Calculated properties

hexagonal La2O3 in P-3m1, N on O's site next to Si on La's site, charge +3, spin 1/2, on the O site with 4 La at a mean 2.39 Å, about C1 symmetry, nucleus: La with 7 O at 2.33 to 2.80 Å and 1 N at 3.01 Å, 3.01 Å from the atom with the most spin; HSE (remark: the isotropic part lacks core polarization); smallest-magnitude principal value of the HFC tensor A(¹³⁹La): -12.2 MHz; middle eigenvalue of the ¹³⁹La hyperfine interaction tensor (ordered by absolute value): -17.2 MHz; ¹³⁹La A-tensor principal component (largest in magnitude): -22.6 MHz